| Formula | Symmetry | System | Method | Remark | Result |
|---|---|---|---|---|---|
| AgAlO2 | I-42d | neutral O interstitial, 32-atom cell, from the pure elements | PBEsol | - | E_form 0.85 eV |
| (001)-oriented AgAl surface | Fd-3m | 8.0 Å thin film | LDA | - | workfunction 4.60 eV |
| Au7Al5 | C2/m | Si replacing Al (12-fold site), 1 of 15 replaced | PBEsol | - | density of states within about 0.4 eV of the Fermi energy 0.263 states/eV per atom |
| YInZnS3 | Cmcm | neutral Y on the Zn site, 36-site supercell | HSE06 | doubtful: two programs disagree under PBEsol | theoretical largest Eg near the Fermi energy 0.717 eV; M_tot per cell 1 Bohr magnetons |